{"formula": "a-Al2O3 slab with 7.2 surface OH per nm²", "case": "Mo(CO)6 adsorbed on a full inhibitor layer of 1-octanethiol (bound by OctSH + OH* → C8H17S* + H2O; 4.5 per nm²), less one molecule per cell,, 1.11 nm² cell", "xc": "ωB97M-V//r²SCAN+rVV10", "remark": "not checked against measurements; one patch of a glass that a learned potential made; the slab has a lower form", "energy of molecular adsorption, with negative values meaning bound [eV]": -0.48}
{"formula": "a-SiO2 slab with 4.1 surface OH per nm²", "case": "bis(cyclopentadienyl)dihydridomolybdenum adsorbed on a full inhibitor layer of bis(dimethylamino)dimethylsilane (bound by SiMe2(NMe2)2 + H* → SiC4H12N* + C2H7N; 2.1 per nm²), less one molecule per cell,, 1.45 nm² cell", "xc": "r²SCAN+rVV10", "remark": "not checked against measurements; one patch of a glass that a learned potential made; the reference layer relaxed to a lower form; the slab has a lower form", "energy of molecular adsorption, with negative values meaning bound [eV]": -0.74}
{"formula": "clean Mo(110)", "case": "bis(diethylamino)silane adsorbed on a full inhibitor layer of (dimethylamino)trimethylsilane (bound by SiMe3(NMe2) → SiC5H14N* + ½ H2; 2.0 per nm²), 1.54 nm² cell", "xc": "r²SCAN+rVV10", "remark": "not checked against measurements", "energy of molecular adsorption, with negative values meaning bound [eV]": -0.59}
{"formula": "NH2/NH-terminated amorphous Si3N4 (4.3 NH2/nm², 4.3 NH/nm²)", "case": "ethanethiol adsorbed, 1.16 nm² cell", "xc": "rev-vdW-DF2//r²SCAN+rVV10", "remark": "not checked against measurements; one patch of a glass that a learned potential made; the slab has a lower form", "energy of molecular adsorption, with negative values meaning bound [eV]": -0.62}